Calculated properties

compound, space group, method, result
Sc8Te4Se3S, "R-3m, rhombohedral", DFT (r2SCAN), absorption cross section per unit volume of a small sphere in water from 400 to 700 nm 21 μm²/μm³; absorption cross section per unit volume of a small sphere in water from 700 to 1350 nm 10 μm²/μm³
Y4Rh4Ge3, "C2/c, monoclinic", DFT (r2SCAN), plasma frequency ωp 1.85 eV; rms band velocity at the Fermi level 2.47 ×10⁵ m/s; figure of merit ρ0λ 38.3 ×10⁻¹⁶ Ω m²; minimum unscreened plasma frequency 1.54 eV; maximum plasma energy ħω_p 2.15 eV; figure of merit ρλ along the optimal transport axis 30.6 ×10⁻¹⁶ Ω m²